We ran r²SCAN+SOC on CaZnAgIn in F-43m and found that its density of states N(E) averaged over approximately EF ± 0.2 eV is 0.303 states/eV per atom and its Fermi velocity averaged over the Fermi surface is 9.188 10⁵ m/s.
We ran v2-sregTM on La2BiO2 in I4/mmm (+1.6% biaxial strain in the (001) plane) and found that its density of states N(E) averaged over approximately EF ± 0.2 eV is 0.168 states/eV per atom.
When rock-salt vanadium carbide in Fm-3m, cubic is calculated with DFT (r2SCAN), the density of states N(E) averaged over approximately EF ± 0.2 eV is 0.541 states/eV per atom and the Fermi velocity averaged over the Fermi surface is 4.873 10⁵ m/s.
We ran HSEsol on Nb3As in Pm-3n (remark: doubtful) and found that its density of states N(E) averaged over approximately EF ± 0.2 eV is 0.298 states/eV per atom.
When MnP-type NiSi in Pnma (+1.5% uniaxial strain along [010]) is calculated with DFT (r2SCAN), the density of states N(E) averaged over approximately EF ± 0.2 eV is 0.249 states/eV per atom, the E_strained − E_unstrained is 1.220 meV atom⁻¹ and the uniaxial tensile stress (negative in compression) is 2.247 GPa.
When CaMgZn in I4mm (on the lattice of CaMgCu) is calculated with DFT (PBEsol), the density of states N(E) averaged over approximately EF ± 0.2 eV is 0.508 states/eV per atom, the Fermi velocity averaged over the Fermi surface is 6.139 10⁵ m/s, the polarization-averaged intraband plasma energy is 5.700 eV, the in-plane Drude plasma frequency is 5.735 eV, the c-axis Drude plasma frequency is 5.629 eV and the direction-averaged ρλ is 11.98 10⁻¹⁶ Ω m².
When tetragonal Al7Ba2Ge in P-4m2, tetragonal is calculated with DFT-LDA, the density of states N(E) averaged over approximately EF ± 0.2 eV is 0.249 states/eV per atom.
When orthorhombic Mo2TiTaP4 in Amm2, orthorhombic is calculated with DFT (PBEsol), the density of states N(E) averaged over approximately EF ± 0.2 eV is 0.354 states/eV per atom, the shear modulus (VRH average) is 131.2 GPa, the VRH Young's modulus is 324.7 GPa, the isotropic Poisson ratio (VRH) is 0.237, the longitudinal acoustic velocity (polycrystalline average) is 7.012 km/s and the speed of sound (shear waves, polycrystal) is 4.116 km/s.
When V6ZnSb in Pm-3 is calculated with DFT (PBEsol), the density of states N(E) averaged over approximately EF ± 0.2 eV is 1.721 states/eV per atom.
When trigonal Ga3AsSb2 in P3m1, trigonal (at 2 GPa) is calculated with GAM, the density of states N(E) averaged over approximately EF ± 0.2 eV is 0.036 states/eV per atom.
When trigonal TaSi2C3 in P3m1, trigonal is calculated with WC, the density of states N(E) averaged over approximately EF ± 0.2 eV is 0.410 states/eV per atom.
When orthorhombic Al2CuAg in Pmm2, orthorhombic (on the lattice of AgCuZn2) is calculated with WC, the density of states N(E) averaged over approximately EF ± 0.2 eV is 0.217 states/eV per atom and the Fermi velocity averaged over the Fermi surface is 7.530 10⁵ m/s.
When hexagonal PdYP in P6_3/mmc, hexagonal (+1% biaxial strain in the (0001) plane) is calculated with OFR2, the density of states N(E) averaged over approximately EF ± 0.2 eV is 0.335 states/eV per atom, the E_strained − E_unstrained is 2.742 meV atom⁻¹ and the mean in-plane normal stress in the tension-positive convention is 2.450 GPa.
We ran DFT (PBEsol) on Ni2CuAl in I4/mmm (+0.5% biaxial strain in the (001) plane) and found that its density of states N(E) averaged over approximately EF ± 0.2 eV is 0.319 states/eV per atom and its Fermi velocity averaged over the Fermi surface is 6.834 10⁵ m/s.
When tetragonal CoCeGe3 in I4mm, tetragonal is calculated with DFT (r2SCAN) (remark: doubtful), the density of states N(E) averaged over approximately EF ± 0.2 eV is 0.975 states/eV per atom.
We ran BEEF-vdW on tetragonal CuIr3 in P4/mmm, tetragonal and found that its density of states N(E) averaged over approximately EF ± 0.2 eV is 0.796 states/eV per atom, its Fermi velocity averaged over the Fermi surface is 4.768 10⁵ m/s, its shear modulus (VRH average) is 141.8 GPa, its VRH Young's modulus is 358.3 GPa, its c11 is 502.6 GPa and its c12 is 118.5 GPa.